Q: What does optB88-vdW on rev-vdW-DF2 geometries give for an ordered monolayer of the aminosilane C15H33NSi (O-H* + R-SiMe2(NMe2) → O-SiMe2R* + HNMe2, R = undec-10-enyl) on (0001) face of 4H-SiC fully covered with OH, one on each surface Si atom (3.05 molecules per nm², 1 per cell) (remark: not checked against measurements; on the hexagonally stacked one of this polytype's two terraces; the reference surface relaxed to a lower form)?
A: The ΔE_rxn per molecule (vs uncoated surface + gas, negative if favourable) is -1.34 eV.

Q: What does r2SCAN+rVV10//rev-vdW-DF2 give for the elementary reaction *Al(acac)I2 → *Al(acac)I + *I over Al/Ir-terminated IrAl(110) (acac: acetylacetonate) (remark: the same calculation in rev-vdW-DF2 missed its lab check)?
A: The activation energy from the adsorbed reactant is 0.07 eV and the energy of the activated complex relative to the reactant in the gas phase is -2.80 eV.